Computed values

Ti28ZnN35 (space group I4/m, tetragonal) was studied in r2SCAN, where its enthalpy of formation equals -1.7 eV per atom.

Within r²SCAN+rVV10, a (0001) slab of HfW2O8 (hafnium tungstate) (space group P-31c, trigonal) is found to have an ionisation energy of 9.2 eV.